DFT results

Zn3MgO4, (100) slab, roughly 11 Å in thickness, outermost Zn sites occupied by Sn by r²SCAN => calculated lowest direct band-gap energy E_dir 2.223 eV
In2Ga2S5Se (C2) by HSE06 => calculated lowest direct band-gap energy E_dir 1.035 eV
Hg2NaKBr6(11-20) slab (R-3), slab thickness = 10.7 Å by PBEsol => calculated lowest direct band-gap energy E_dir 2.603 eV
AgHS (Aem2), sheet, 2 layers by r2SCAN+D3(BJ) => calculated lowest direct band-gap energy E_dir 2.384 eV